{"compound": "wurtzite AlN", "space_group": "P63mc", "system": "B on Al's site next to C on N's site, charge 0, spin 1/2, about C1 symmetry, nucleus: N with 4 Al at 1.89 to 1.91 Å, 3.03 Å from the atom with the most spin", "method": "r2SCAN on HSE06 geometries", "remark": "in a test radical the isotropic part was over 25% off the all-electron value", "isotropic ¹⁴N hyperfine coupling a [MHz]": 8.12, "axial ¹⁴N hyperfine coupling b (A∥ = a + 2b) [MHz]": 2.98}